rev-vdW-DF2 run on Hf3P (space group Cmcm), neutral H_i center, 24-site supercell finished: density of electronic states g(E) within roughly 0.4 eV on either side of the Fermi level = 0.583 states/eV per atom